Simulation summary

Calculations on bismuth scandium oxide (BiScO4) (P2/c, monoclinic) with r2SCAN, an upper bound yield a polar well depth of 0.0 meV per atom and a polarization switching barrier of 0.0 meV per atom.
Calculations on Cs2Zr(BO3)2 (R-3m) with r2SCAN, an upper bound yield a polar well depth of 0.0 meV per atom and a polarization switching barrier of 0.0 meV per atom.
With r2SCAN, an upper bound, we obtain for PbBiO(AsO4) (C2/m) a polar well depth of 0.0 meV per atom and a polarization switching barrier of 0.0 meV per atom.
With r2SCAN, an upper bound, we obtain for cesium bismuth oxide (CsBiO2) (C2/c, monoclinic) a polar well depth of 0.0 meV per atom and a polarization switching barrier of 0.0 meV per atom.